HSE06-D3(BJ)//r2SCAN+rVV10 with a ωB97M-V cluster correction run on single-silanol-terminated (101) surface of α-cristobalite SiO2 with a hydroxyl density of 4.9 nm⁻², etch step (*O)3Si(SH) + HCl(g) → (*O)3SiCl + H2S(g) (HCl replacing SH), 1.63 nm² surface cell (remark: not checked against measurements) finished: binding energy of the reactant to the surface (negative if bound) = -0.44 eV
HSE06-D3(BJ)//r2SCAN+rVV10 run on Si(100)-(2×1) with a monolayer of hydrogen (one H on every dimerized Si), reaction Si-H* + SiH3(NMe2) → Si-SiH3* + HNMe2 (ligand exchange on a hydrogen-ended surface), 1.18 nm² supercell (remark: not checked against measurements) finished: initial-state adsorption energy ΔE_ads (negative if energetically favourable) = -0.49 eV, energy of the separated products relative to the separated reactants = -0.09 eV, pre-desorption reaction energy E_rxn (vs. separated reactants) = -0.38 eV, ΔE_des (gaseous product) = 0.29 eV
rev-vdW-DF2//r2SCAN+rVV10 run on bare Ge(111)-(2×2) surface with adatoms, reaction SiH3CH3(g) → SiH3* + CH3* (dissociative adsorption; SiH3 goes to the Ge rest atom and CH3 to the Ge adatom) at an adatom and the nearest rest atom (bare Ge and bare Ge), 1.66 nm² surface cell (remark: not checked against measurements) finished: binding energy before reaction (negative if bound) = -0.31 eV, ΔE_rxn from the separated reactants to the product = -0.54 eV
r2SCAN+rVV10 run on NH2/NH-terminated β-Si3N4(0001) (6.0 and 6.0 nm⁻², respectively), reaction N-H* + Ge(OEt)4 → N-Ge(OEt)3* + EtOH (first ligand exchange), 1.50 nm² supercell (remark: not checked against measurements) finished: initial-state adsorption energy ΔE_ads (negative if energetically favourable) = -1.00 eV, energy of the separated products relative to the separated reactants = -0.45 eV, energy of reaction ΔE_r at the most favourable site studied (reactants and products both separated) = -0.53 eV, pre-desorption reaction energy E_rxn (vs. separated reactants) = -0.88 eV, ΔE_des (gaseous product) = 0.42 eV
rev-vdW-DF2//r2SCAN+rVV10 run on hydroxylated α-Al2O3(0001), with 15.3 bridging OH per nm², reaction O-ZrCl3* + H2O → O-ZrCl2(OH)* + HCl (co-reactant's ligand exchange; following O-H* + ZrCl4 → O-ZrCl3* + HCl; the grafted Zr is bonded to one O and two OH of the surface), 1.37 nm² supercell (remark: not checked against measurements) finished: initial-state adsorption energy ΔE_ads (negative if energetically favourable) = -0.74 eV, energy of the separated products relative to the separated reactants = 0.37 eV, pre-desorption reaction energy E_rxn (vs. separated reactants) = -0.17 eV, ΔE_des (gaseous product) = 0.55 eV